| Compound | Space group | Method | Result |
|---|---|---|---|
| CsNa2TaS4 | I-42m | DFT-PBEsol | second-order elastic constant C44 6.10 GPa; Hill-averaged Poisson ratio 0.333; longitudinal acoustic velocity (polycrystalline average) 3.072 km/s; transverse acoustic velocity vT in polycrystalline form 1.538 km/s; ΘD (elastic) 167.6 K |
| hexagonal Ca2InCuP2 | No. 187 | hybrid DFT (HSE06) | density of states within about 0.2 eV of the Fermi energy 0.326 states/eV per atom; second-order elastic constant C11 45.78 GPa; second-order elastic constant C12 117.6 GPa; second-order elastic constant C13 23.45 GPa; second-order elastic constant C33 67.08 GPa; second-order elastic constant C44 18.14 GPa |